Computed values

## tetragonal Ba2Pb6Se5S3 [I4/mmm, #139]
r²SCAN results
calculated energy band gap: 1.19 eV

## hexagonal ZrCr3Mo3P4 [P-6m2, #187]
r²SCAN results
remark: doubtful
V/N: 14.6 Å^3/atom

## trigonal InGa7TeSe7 [P3m1, #156], antimony atom occupying a selenium lattice site (site 3 of 7), site fraction 1/21
r2SCAN+D4 results
ΔE_sub: 1.96 eV

## tetragonal Mg4Pd5Cu [P4/mmm, #123], gold atom occupying a palladium lattice site (next to 4 Cu, 4 Mg and 6 Pd), site fraction 1/20
rev-vdW-DF2 results
electronic density of states near the Fermi level (within about 0.4 eV): 0.311 states/eV per atom

## tetragonal Nb3Al2(100) surface [P4/mbm, #127], 10.4 Å slab
AM05 results
remark: doubtful: it includes the strain energy of another functional's geometry
γ_surf: 2.74 J/m2

## orthorhombic Tl2PdCl3Br [Amm2, #38], zinc atom occupying a thallium lattice site, site fraction 1/8
HSE results
remark: doubtful
calculated widest gap in the density of states around E_F: 1.595 eV

## monoclinic HfTi3V6Mo4 [Cm, #8]
r²SCAN results
mass density: 7.936 g/cm3
average nearest-neighbour interatomic distance: 2.582 Å
lattice parameter a: 12.93 Å
unit-cell parameter b: 4.387 Å
unit-cell parameter c: 7.608 Å
β (conventional cell): 101.3 degrees

## hexagonal Ti4AlC2S(11-20) surface [P-6m2, #187], 4.7 Å slab
r²SCAN results
electronic density of states near the Fermi level (within about 0.2 eV): 0.664 states/eV per atom

## FeIr4Co3 [I4/mmm], neutral Ir-on-Co antisite (next to 4 Fe and 8 Ir), 32-atom cell, from the pure elements
GGA-PBEsol results
formation enthalpy: 0.21 eV

## orthorhombic LaScNi10 [Pmmm, #47], neutral boron interstitial, calculated in a cell of 24 atoms
r²SCAN results
electronic density of states near the Fermi level (within about 0.4 eV): 0.883 states/eV per atom
spin polarization P close to the Fermi level: -43.30 %
cell spin magnetic moment: 5.908 Bohr magnetons
maximum site-projected spin moment: 0.552 Bohr magnetons

## tetragonal Ti5Te4 [I4/m, #87], sodium atom occupying a titanium lattice site (12-fold site), site fraction 1/15
r²SCAN results
lattice parameter a: 10.22 Å
unit-cell parameter c: 3.813 Å
average of the 12 shortest interatomic distances from the doping site: 2.991 Å
change in average atomic volume: 1.852 %

## Ca4Al3Si [Pmm2], neutral H interstitial, 32-atom cell, from the pure elements
GGA-PBEsol results
formation enthalpy: -0.50 eV

## tetragonal LaPd5Al2 [I4/mmm, #139], neutral vacant lanthanum site, calculated in a cell of 32 atoms
r2SCAN-L results
electronic density of states near the Fermi level (within about 0.4 eV): 0.348 states/eV per atom

## tetragonal BaPd2SnSb [P4/nmm, #129]
r2SCAN+SOC results
remark: doubtful
electronic density of states near the Fermi level (within about 0.2 eV): 0.469 states/eV per atom

## tetragonal La2Pd3AlSi4 [P-4m2, #115]
HISS results
electronic density of states near the Fermi level (within about 0.4 eV): 0.251 states/eV per atom

## orthorhombic Cd4ZnS4Te [Imm2, #44]
r²SCAN results
CBM effective mass: 0.14 m₀

## Mg8Ga [I4/mmm]
GGA-PBEsol results
electronic density of states near the Fermi level (within about 0.2 eV): 0.393 states/eV per atom
Hill shear modulus: 18.67 GPa
Hill-averaged Young's modulus: 48.40 GPa
C11: 70.27 GPa
C12: 17.68 GPa
C13: 31.35 GPa

## rhombohedral BaPtAl2 [R3m, #160]
r²SCAN results
calculated energy band gap: 0.00 eV

## monoclinic Hg2MnTcF12 [C2/m, #12]
BEEF-vdW results
remark: doubtful
total magnetic moment per atom: 0.19 Bohr magnetons per atom

## tetragonal Mg3Ge2(100) surface [P43212, #96], 5.3 Å slab
r²SCAN results
E_vac − E_F: 3.85 eV

## orthorhombic Ru2Si(010) surface [Pnma, #62], 8.0 Å slab
PET-OMat-S (machine-learned potential) results
γ_surf: 2.21 J/m2

## trigonal SrAu2AgZn2 [P-3m1, #164]
optB88-vdW results
electronic density of states near the Fermi level (within about 0.2 eV): 0.376 states/eV per atom

## Hf2TiSe4Te2, neutral Hf vacancy (next to 3 Se and 3 Te) in a sheet, 27-atom cell
HSE results
electronic density of states near the Fermi level (within about 0.4 eV): 0.129 states/eV per atom

## cubic Cd4LaGd3Pd8 [Pm-3m, #221]
GGA-PBEsol results
ΔE_f: -0.65 eV/atom